DFT results

| compound | symmetry | functional | E$_f$ [eV per atom] |
|---|---|---|---|
| ScTaB$_4$ | No. 191 | r2SCAN meta-GGA | -0.94 |
| Sc$_2$PdAg | No. 225 | vdW-DF2 | -0.59 |